Ca3Hg (Cmcm)
functional: r2SCAN meta-GGA
mean atomic volume: 35.4 Å3/atom

Sc4CdCu2Zn (R-3m)
functional: PET-MAD-S 1.6 (machine-learned potential)
mean atomic volume: 18.5 Å3/atom

MoCu3S4 (P-42m)
functional: SevenNet-0 (machine-learned potential)
mean atomic volume: 19.2 Å3/atom

RuPd3Ge4 (Pm)
functional: GGA-PBEsol
mean atomic volume: 15.4 Å3/atom